formula & space group & system & functional & remark & result \\
\hline
amorphous GaZnO_x (Ga/Zn = 5/1) & - & O atom (bonded to 3 Ga; 2.66 Å from the defect) at an O vacancy (charge 0; the missing O was bonded to 3 Ga; nearest metals Ga at 1.5 Å, Ga at 1.5 Å, Ga at 2.4 Å, Ga at 2.9 Å and Ga at 3.3 Å) & LAK on r²SCAN geometries & such values missed their lab check; a learned potential made the glass & C_Q(¹⁷O) 5.50 MHz \\
Ge(100)-2×1 surface saturated with H–Ge–Ge–OH dimers, all oriented the same way within a row & - & Cl atom (in Cl5Si2; bonded to Si; one of 5 alike) of the adsorbed product of the step O-H* + Si2Cl6 → O-Si(SiCl3)Cl2* + HCl (SiCl3 = trichlorosilyl), adsorbed at an areal density of 0.78/nm² & r²SCAN ΔSCF on r²SCAN+rVV10 geometries & its lab check passed, but had no case like this; the product may have lower forms & Cl 2p3/2 core ionization energy (relative to the vacuum level of the surface with no adsorbate, calibrated using one experimental peak) 205.31 eV \\
clausthalite (PbSe) & - & lithium interstitial (Li_i) & DD-RSH-CAM + a hydrogenic model with r²SCAN's band mass & a lower state may be missing; spin-orbit coupling matters here, and is left out; this method missed its lab check & (+/0) CTL above the VBM 0.54 eV; (+/0) CTL below the CBM 0.00 eV \\
product complex of the gas-phase protolysis Ni(EtCp)2 + CH3OH → Ni(CH3O)(EtCp) + EtCpH & - & triplet; EtCpH: 1-ethylcyclopentadiene & PBE0-D3(BJ)//ωB97X-D3(BJ) & not checked against measurements & enthalpy relative to the separated reactants at 298 K 51.2 kJ/mol \\
a-SiO2 (4.1 OH/nm²) & - & band of the Si-O stretch of OH bonded to Si (mixed with the motion of the slab's own bonds; the lower in wavenumber of 2 such; one mode per cell) at the reacting site before the step O-H* + Si(nPr)Cl3 → O-Si(nPr)Cl2* + HCl, cell area 1.5 nm² & r²SCAN+rVV10 & one small patch, and a learned potential made the glass; less sure, as it couples to atoms that were held & contribution of the assigned motion to the band 76 % \\
GaN & - & substitutional arsenic on the nitrogen site complexed with substitutional magnesium on the gallium site (As_N–Mg_Ga), charge 0, spin 1/2, about C3v symmetry, nucleus: N with 3 Ga at 1.91 to 1.93 Å and 1 Mg at 2.00 Å, 3.24 Å from the atom with the most spin, mean of 3 alike & r²SCAN on HSE06 geometries & in a test radical the isotropic part was over 25% off the all-electron value & isotropic hyperfine parameter A_iso of ¹⁴N 8.85 MHz; nitrogen-14 anisotropic hyperfine parameter (A∥ − a)/2 3.73 MHz \\
AlN & - & substitutional zinc on the aluminum site complexed with substitutional zinc on the aluminum site (Zn_Al–Zn_Al), charge +1, spin 3/2, about Cs symmetry, nucleus: N with 2 Al at 1.86 to 1.92 Å and 2 Zn at 1.99 Å, 3.27 Å from the atom with the most spin & DD-PBE0 on HSE06 geometries & - & isotropic hyperfine parameter A_iso of ¹⁴N 4.70 MHz; nitrogen-14 anisotropic hyperfine parameter (A∥ − a)/2 7.21 MHz; e²Qq/h (¹⁴N) 4.21 MHz; spin density integrated over the atom's Voronoi cell 0.538 electrons \\
lanthanum-doped HfO2, antipolar orthorhombic phase (Pbca), 6.25% of cation sites doped, 1.56% of oxygen sites vacant as compensation & - & epitaxially strained to the (111) plane of the polar phase at 0% biaxial strain, in its own lowest-energy orientation, single Hf30La2O63 SQS & HSE06 on r²SCAN+rVV10 geometries & not checked against measurements & energy difference from the polar Pca2_1 film, E − E_film(Pca2_1) -5.3 meV per formula unit \\
h-BN & - & substitutional beryllium on the boron site complexed with substitutional beryllium on the boron site (Be_B–Be_B), at the measured lattice, charge -1, spin 1/2, about C2 symmetry, nucleus: N with 1 B at 1.41 Å and 2 Be at 1.58 Å, with the most spin & r²SCAN on HSE06 geometries & - & e²Qq/h (¹⁴N) 5.76 MHz; spin density integrated over the atom's Voronoi cell 0.657 electrons \\
Ta/Hf(0001) (single adatom) & - & - & RPBE & the same calculation in r2SCAN+rVV10 missed its lab check on barriers; the slab's magnetism may be an artefact & minimum activation energy for surface diffusion by hopping 0.033 eV \\
TiAl3 & I4/mmm & vacancy-assisted rhodium migration, Rh substituting for Al together with an Al vacancy as the initial state, whose lowest-energy solute-vacancy complex places Rh on an Ti site & r²SCAN & - & Bader charge on Rh at the saddle point -1.76 e; m_Rh at the TS 0 μ_B; transition-state relaxation volume -6.6 Å^3; nearest rhodium-aluminum distance at the transition state 2.57 Å; nearest rhodium-titanium distance at the transition state 2.58 Å \\
bare Cu(111) & - & Co atom (in C4CoO4; bonded to 4 C, and to 3 Cu of the surface; one of 2 alike) of reacted Co2(CO)8 (split into 2 × C4CoO4 (on Cu)), coverage 1.14 per nm² & r²SCAN ΔSCF on r²SCAN+rVV10 geometries & its lab check passed, but had no case like this; its calibration, in a metal, may not carry over; other products may be lower; less sure for a transition metal in a compound & Co 2p3/2 BE (vs. E_F, one-point calibration to experiment) 779.85 eV \\
amorphous InZnO_x (In/Zn = 1/3) & - & Zn atom (with a share of the trapped electrons; neighbours O at 1.98, 2.06 and 2.07 Å; nearest metal Zn at 2.45 Å; 1.9 Å from the defect) at an O vacancy (charge 0; the missing O was bonded to 1 In and 3 Zn; nearest metals Zn at 1.8 Å, Zn at 1.9 Å, In at 2.2 Å, Zn at 2.8 Å and Zn at 3.4 Å) & r²SCAN & a learned potential made the glass & defect-induced increase in the s-electron population of the atom's sphere 0.05 \\
4H-SiC & P63mc & substitutional chlorine on the carbon site complexed with substitutional scandium on the silicon site (Cl_C–Sc_Si), lowest formation energy configuration for each q & HSE06 & not checked against measurements & ΔE_f (q = 0) at a hydrostatic volume change ΔV/V_0 = -1.5% 457 meV; ΔE_f (q = 0) at a hydrostatic volume change ΔV/V_0 = +1.5% -449 meV; ΔE_form (-2% biaxial strain, (001) plane, q = 0) 1405 meV; ΔE_form (+2% biaxial strain, (001) plane, q = 0) -1440 meV; formation energy at -1% strain under [100] uniaxial stress relative to the unstrained crystal, charge state 0, energetically most favourable orientation 250 meV; formation energy at +1% strain under [100] uniaxial stress relative to the unstrained crystal, charge state 0, energetically most favourable orientation -305 meV \\
Si0.5Ge0.5(100)-p(2×2) (clean, asymmetric-dimer model) & - & F atom (bonded to Ge of the surface) of reacted NF3 (split into FN (on Ge and Si), F (on Si) and F (on Ge)), adsorbed at an areal density of 0.82/nm² & HSE06 ΔSCF on r²SCAN+rVV10 geometries & one random arrangement of the alloy; other products may be lower & F 1s core ionization energy (relative to the vacuum level of the surface with no adsorbate, calibrated using one experimental peak) 689.14 eV \\
β-Si3N4(0001) with 6.0 NH2 and 6.0 NH per nm² & - & reaction N-H* + AlMe2Cl → N-AlMe2* + HCl (first ligand exchange), 1.50 nm² cell & transition-state theory on RPBE//r²SCAN+rVV10 & r2SCAN+rVV10 missed its lab check on barriers; the saddle may be that of another motion & log_10 r for barrier crossing from the gas phase (r in s⁻¹ per unoccupied site, p = 1 Torr, T = 400 °C) -6.3; base-10 logarithm of the forward reaction rate constant (s⁻¹) from the adsorbed complex at 100 °C -8.0; base-10 logarithm of the forward reaction rate constant (s⁻¹) from the adsorbed complex at 200 °C -3.4; base-10 logarithm of the forward reaction rate constant (s⁻¹) from the adsorbed complex at 300 °C -0.4; base-10 logarithm of the forward reaction rate constant (s⁻¹) from the adsorbed complex at 400 °C 1.6 \\